| crystal | case | theory | shortest distance from the molecule's C to the surface's Co [Å] | height of the precursor's Ru above the undisturbed layer's top heavy atom [Å] | net Bader charge of the adsorbed molecule [e] |
|---|---|---|---|---|---|
| Co (0001), bare | bis(ethylcyclopentadienyl)ruthenium adsorbed on a full inhibitor layer of acetylacetone (enol) (bound by Hacac → C5H7O2* + ½ H2; 2.7 per nm²), less one molecule per cell,, slab cell with a surface area of 1.47 nm² | r2SCAN+rVV10 | 3.39 | 2.2 | -0.03 |